crystal, symmetry, case, functional, remark, result
(11-20) rhombohedral potassium bisulfide surface, "R3m, rhombohedral", 12.3 Å thin film, r²SCAN+rVV10, -, electron affinity 1.45 eV
In4GaAl3Sb8, R3m, "Si substituting for In (site 1 of 2), 1 in 8", r²SCAN, -, unit-cell edge length a 8.981 Å; c-axis lattice parameter 21.92 Å; average bond length at the dopant site (4 nearest neighbors) 2.656 Å; ΔV/V (per-atom volumes) -0.818 %
monoclinic ordered Hg0.375Zn0.625S0.5Te0.5, "Pm, monoclinic", -, HSE, -, computed largest eigenvalue gap in the neighborhood of the Fermi level 0.330 eV; computed occupied-unoccupied gap 0.330 eV
ScZn2, P-62m, "neutral Zn vacancy (next to 6 Sc and 3 Zn), 27-atom cell", HSE, -, density of electronic states g(E) within roughly 0.4 eV on either side of the Fermi level 0.449 states/eV per atom
triclinic ordered PbS0.5Te0.5, "P-1, triclinic", "neutral lead vacancy (next to 3 S and 3 Te), 32-site supercell, all Δμ = 0 relative to the elemental phases", mBEEF, doubtful: it includes the strain energy of another functional's geometry, defect formation energy 1.65 eV
monoclinic Hf2Zr2Co2In5, "P2/m, monoclinic", "neutral cobalt-on-indium antisite defect (next to 1 Co, 4 Hf, 5 In and 2 Zr), calculated in a cell of 33 atoms", r²SCAN+rVV10, "doubtful: the cells may be in different spin or electronic states, so their differences needn't come from the stated change", density of electronic states g(E) within roughly 0.4 eV on either side of the Fermi level 0.520 states/eV per atom
(100) tetragonal Zr2FeSi2 surface, "P4/mbm, tetragonal", 12.3 Å thin film, r²SCAN, -, density of electronic states g(E) within roughly 0.2 eV on either side of the Fermi level 0.597 states/eV per atom
tetragonal Mg4Sc5Au, "P4/mmm, tetragonal", "neutral scandium vacancy (site 1 of 3), 40-site supercell, all Δμ = 0 relative to the elemental phases", SOGGA, doubtful: it includes the strain energy of another functional's geometry, defect formation energy 1.64 eV